Computed values

When CCHCHCC adsorbed on Ru(10-11) is calculated with rev-vdW-DF2, the minimum adsorbate–surface C–Ru distance is 2.01 Å, the largest C-C bond length inside the adsorbate is 1.43 Å and the internal C-H bond length of the adsorbate is 1.09 Å.